Calculated properties

| Compound | Space group | Case | Method | Magnetic moment [Bohr magnetons per atom] |
|---|---|---|---|---|
| FeAg9Zn2 intermetallic | P4/mmm, no. 123 | on the lattice of FePd9Zn2 | DFT-r2SCAN | 0.3 |
| chromium iron zinc nitride (CrFe2ZnN) | P4/mmm, no. 123 | - | GAM | 1.6 |